Task: estimate the HSE06-D3(BJ)//r2SCAN+rVV10 result for the reaction Ge-H* + MoCl5 → Ge-MoCl4* + HCl on Si0.5Ge0.5(100) surface in which each Si–Ge dimer has OH on Si and H on Ge, with the OH alternating between the two sides of the row (1.22 nm² surface unit cell) (remark: r2SCAN+rVV10 missed its lab check on barriers; a higher saddle may lie on the way; an unconfirmed saddle; one random arrangement of the alloy).
Answer: transition-state energy relative to the separated reactants -1.00 eV

Q: What does optB88-vdW//r2SCAN+rVV10 give for MoCl5 adsorbed on a full inhibitor layer of butyltrihydroxysilane (bound by Si(nBu)(OH)3 + NH2* → SiC4H11O3* + NH3; 3.4 per nm²) on amorphous Si3N4 with 4.3×10¹⁴ cm⁻² NH2 and 4.3×10¹⁴ cm⁻² NH (1.16 nm² surface unit cell) (remark: not checked against measurements; its electronic state is in doubt; one patch of a glass that a learned potential made; the slab has a lower form)?
A: The energy of molecular adsorption, with negative values meaning bound is -0.82 eV.

Task: estimate the r2SCAN+rVV10 result for the reaction Ru(EtCp)2 → C14H17Ru* + H* (by C-H scission, on the surface's metal atoms; Ru(EtCp)2 = bis(ethylcyclopentadienyl)ruthenium) at a full inhibitor layer of 1-octanethiol (bound by OctSH → C8H17S* + ½ H2; 5.6 per nm²) on clean TiN (100) facet (1.78 nm² surface unit cell) (remark: not checked against measurements; from a constrained structure, not a true saddle).
Answer: transition-state energy relative to the separated reactants 6.59 eV and ΔETS, inhibited minus uninhibited surface, each at its best site 6.27 eV

Q: What does rev-vdW-DF2//r2SCAN+rVV10 give for the reaction ZrCp(NMe2)3 → C11H22N3Zr* + H* (by C-H scission; ZrCp(NMe2)3 = (cyclopentadienyl)tris(dimethylamido)zirconium) at a full inhibitor layer of (dimethylamino)trimethylsilane (bound by SiMe3(NMe2) → SiC5H14N* + ½ H2; 2.0 per nm²), less one molecule per cell, on clean W(110) (1.48 nm² surface unit cell) (remark: not checked against measurements)?
A: The ΔE, separated reactants → adsorbed products is -2.03 eV.

Q: What does r2SCAN+rVV10 give for the reaction C2H3O2* → CH3* + CO2 at a full inhibitor layer of acetic acid (bound by AcOH + OH* → C2H3O2* + H2O; 3.8 per nm²) on disordered RuO2 on Ru(0001) with an OH density of 3.8 nm⁻² (ruthenium native-oxide model) (1.57 nm² surface unit cell) (remark: this method missed its lab check on layers' densities and losses; a higher saddle may lie on the way; a structure isn't fully relaxed; its electronic state is in doubt; one patch of a glass that a learned potential made)?
A: The ΔE‡ is 2.25 eV.

Task: estimate the optB88-vdW//r2SCAN+rVV10 result for the reaction Mo(CO)6 → Mo(CO)5* + CO on hydroxyl-covered wurtzite ZnO(0001) (bridging OH coverage 5.6 nm⁻²) (1.08 nm² surface unit cell) (remark: r2SCAN+rVV10 missed its lab check on barriers; the polar slab has an unscreened field).
Answer: activation barrier from the adsorbed state 0.87 eV and transition-state energy relative to the separated reactants 0.31 eV

Q: What does HSE06-D3(BJ)//r2SCAN+rVV10 give for the reaction Si3H8 → SiH(SiH3)2* + H* on amorphous HfO2 with 6.7 OH per nm² (1.19 nm² cell) (remark: r2SCAN+rVV10 missed its lab check on barriers; one patch of a glass that a learned potential made)?
A: The activation barrier from the adsorbed state is 1.15 eV and the transition-state energy relative to the separated reactants is 0.11 eV.

Q: What does transition-state theory on ωB97M-V//r2SCAN+rVV10 give for the reaction MoH2(C5H5)* + H2 → MoH3(C5H5)* + H* (with that H on an atom that held the fragment) on hydroxylated monoclinic ZrO2(-111), with 4.5 bridging OH per nm², carrying the product of O-H* + MoCp2H2 → O-MoH2(C5H5)* + CpH (supercell area 1.33 nm², p_gas = 10 Pa) (remark: not checked against measurements; a higher saddle may lie on the way; an unconfirmed saddle; from a constrained structure, not a true saddle; the product can fall back, so it assumes a further step that takes 1 s)?
A: The log10 of the net turnover frequency in s⁻¹ at 150 °C, neglecting competing reactions is -1.9, the log10 of the net turnover frequency in s⁻¹ at 250 °C, neglecting competing reactions is -2.9, the log10 of the net turnover frequency in s⁻¹ at 350 °C, neglecting competing reactions is -4.1 and the log10 of the net turnover frequency in s⁻¹ at 450 °C, neglecting competing reactions is -5.0.

Q: What does rev-vdW-DF2//r2SCAN+rVV10 give for the reaction Ru(EtCp)2 → C14H17Ru* + H* (by C-H scission; Ru(EtCp)2 = bis(ethylcyclopentadienyl)ruthenium) at a full inhibitor layer of acetone (bound by acetone → C3H5O* + ½ H2; 4.4 per nm²), less one molecule per cell, on clean Ru(0001) (1.57 nm² surface unit cell) (remark: not checked against measurements; the inhibitors move aside, over an unknown barrier)?
A: The ΔE, separated reactants → adsorbed products is -0.59 eV.

Task: estimate the optB88-vdW//r2SCAN+rVV10 result for the reaction Ru(tmm)(CO)3 → Ru(tmm)(CO)2* + CO (Ru(tmm)(CO)3 = tricarbonyl(trimethylenemethane)ruthenium) at a full inhibitor layer of butanethiol (bound by BuSH + OH* → C4H9S* + H2O; 5.7 per nm²), less one molecule per cell, on native oxide of Co metal (wurtzite CoO(0001) model, 5.7 bridging OH groups per nm²) (1.40 nm² surface unit cell) (remark: not checked against measurements; other bonds change too; this method nearly closes the oxide's gap).
Answer: ΔE, separated reactants → adsorbed products 1.41 eV and ΔE_rxn (separated reactants → separated products) 1.64 eV

Q: What does transition-state theory on ωB97M-V//r2SCAN+rVV10 give for the reaction O-H* + Co(iPr-amd)2 → O-Co(iPr-amd)* + HiPr-amd (Co(iPr-amd)2 = bis(N,N'-diisopropylacetamidinato)cobalt) on amorphous SiO2 with 4.1 OH/nm² (supercell area 1.45 nm², p_gas = 10 Pa) (remark: r2SCAN+rVV10 missed its lab check on sticking probabilities; from a constrained structure, not a true saddle; one patch of a glass that a learned potential made; the slab has a lower form; with estimated vibrations)?
A: The Arrhenius activation energy of the reaction from the adsorbed state at 250 °C is 0.60 eV, the log10 of the first-order rate constant for reaction of the adsorbed species, in s⁻¹, at 250 °C is 3.5 and the decadic logarithm of the reaction probability per incident molecule at 250 °C is -3.8.

Task: estimate the transition-state theory on r2SCAN+rVV10 result for the reaction C8H17S* + H2 → OctSH + H* at a full inhibitor layer of 1-octanethiol (bound by OctSH → C8H17S* + ½ H2; 5.9 per nm²) on clean Mo(110) (supercell area 1.54 nm², p_gas = 10 Pa) (remark: this method missed its lab check on layers' densities and losses; a higher saddle may lie on the way).
Answer: log10 of the net turnover frequency in s⁻¹ at 150 °C, neglecting competing reactions -26.6, log10 of the net turnover frequency in s⁻¹ at 250 °C, neglecting competing reactions -17.5, log10 of the net turnover frequency in s⁻¹ at 350 °C, neglecting competing reactions -12.4 and log10 of the net turnover frequency in s⁻¹ at 450 °C, neglecting competing reactions -9.3